1. reaction Ru(EtCp)(dmpd)* + O* → Ru(CH3C(CH)CHC(CH2)CH3)(EtCp)* + OH* on Ru(10-15), dmpd: 2,4-dimethylpentadienyl: rev-vdW-DF2 length of the breaking C-H bond in the transition state 1.35 Å, hydrogen-oxygen distance in the activated complex (bond being formed) 1.35 Å, modulus of the imaginary harmonic frequency of the transition structure on a rigid slab 1308 1/cm, net QTAIM charge on the adsorbate in the transition state -1.28 e, zero-point energy contribution to the forward activation barrier -0.22 eV